Cr2(CN2)3 (space group R-3c)
functional: r2SCAN
energy above hull (E_hull): 51 meV per atom
cohesive energy per atom: 5.59 eV/atom
density: 3.05 g/cm3